- orthorhombic BaClCuO₂ (Cmcm, No. 63): r2SCAN meta-GGA number of 5p electrons per barium atom in filled states 5.9, VBM-referenced center of mass of the occupied Ba 5p partial DOS -10.87 eV, number of 3d electrons per copper atom in filled states 9.0, VBM-referenced center of mass of the occupied Cu 3d partial DOS -3.02 eV, number of 2p electrons per oxygen atom in filled states 5.1, VBM-referenced center of mass of the occupied O 2p partial DOS -2.64 eV
- monoclinic AgCsSSe₂Zr (P2₁/m, No. 11): r²SCAN+rVV10 number of 5p electrons per cesium atom in filled states 6.0, VBM-referenced center of mass of the occupied Cs 5p partial DOS -8.39 eV, number of 4d electrons per silver atom in filled states 9.8, VBM-referenced center of mass of the occupied Ag 4d partial DOS -3.97 eV, number of 4d electrons per zirconium atom in filled states 2.6, number of 4p electrons per selenium atom in filled states 4.8